Simulation summary

Calculations on KGaTe2 (space group I-42d) with DFT-HSE06 yield a formation energy of -0.8 eV/atom.

Calculations on monoclinic Co$_{3}$In$_{3}$P$_{4}$ (space group Pm) with r²SCAN+rVV10 (remark: the magnetic order is undecided) yield a largest atomic moment of 0.33 μB, a magnetisation of 0.03 T, a size of the spin polarisation at Fermi level of 15 % and a lead of parallel spins over the best other order of 0.0 meV per magnetic atom.

With DFT-r2SCAN, we obtain for monoclinic Cu$_{3}$GaO$_{6}$ (space group P2$_{1}$/c) a density of 6.26 g/cm³, an energy above competing phases of 60 meV/atom and a cohesive energy of 4.09 eV/atom.

Calculations on the (111) surface of Ba2SrWO6 (space group Fm-3m) with DFT-r2SCAN (remark: perhaps lowered by a distortion) yield a surface energy of 1.0 J/m2.